Computed values

Crystal, Space group, Case, Method, Remark, Result
trigonal Hf3Mo3CN5, P3m1, constrained to the Ti3Mo3CN5 lattice, PBE, -, average distance from each atom to its closest neighbor 2.133 Å; mean Hf-site bond distance (CN = 6) 2.164 Å
tetragonal Mg4S2TeSe, P-4m2, -, PET-OMat-S (machine-learned potential), without LO-TO splitting, highest-frequency Γ mode without LO–TO splitting 355 cm-1